1. orthorhombic VHf2TaSi4 (space group Pmmm, no. 47), at 12 GPa: GGA-PBEsol density of states within about 0.2 eV of the Fermi level 0.460 states/eV per atom
2. orthorhombic MoFeGa (space group Imm2, no. 44), spins parallel: GGA-PBEsol density of states within about 0.4 eV of the Fermi level 0.732 states/eV per atom, largest spin moment on one atom 0.000 μB